Simulation summary

PBEsol predicts that substitutional Ti on Al sites at the Al₃Sc(111)/TaN(0001) interface (WC-type TaN, Ta-terminated) (one solute atom per 0.87 nm², matched at 1:4 surface cells, rotated by 0°, TaN strained by -1.6% and -1.6%) (remark: not checked against measurements; an idealized interface, with no sites tried inside the TaN) has a solute binding energy at the most stable site relative to a substitutional site in bulk Al₃Sc, negative if bound of -0.12 eV.